DFT results

r2SCAN gives H$_{4}$MnO$_{4}$P$_{2}$ (R-3) a density of 1.86 g/cm³.

r2SCAN predicts that Pd$_{3}$Sn$_{4}$Sr$_{2}$Zn (P-4m2) has a density of 7.35 g/cm³.

r²SCAN+U+rVV10 predicts that FeF6 (C2/c) has a density of 2.97 g/cm³.

r2SCAN predicts that V12MoAl3 (Pmmm) has a density of 5.96 g/cm³.

r2SCAN gives Bi₃AlO₆ (No. 36) a density of 8.32 g/cm³.

r2SCAN gives NpFe4Al8 (I4/mmm) a density of 5.88 g/cm³.

r2SCAN gives Ag$_{2}$CuPSe$_{4}$ (I-4) a density of 5.57 g/cm³.

r2SCAN predicts that CoNiS$_{4}$V (Imma) has a density of 4.56 g/cm³.

r²SCAN+rVV10 predicts that AgH$_{4}$MoNS$_{4}$ (I-4) has a density of 3.23 g/cm³.

r²SCAN+U predicts that AlO$_{6}$VY$_{2}$ (P2$_{1}$/c) has a density of 5.44 g/cm³.

r²SCAN+U+rVV10 predicts that CuF$_{2}$MnO$_{2}$ (Cmmm) has a density of 4.69 g/cm³.

r2SCAN predicts that Nb$_{9}$O$_{25}$P (I-4) has a density of 4.48 g/cm³.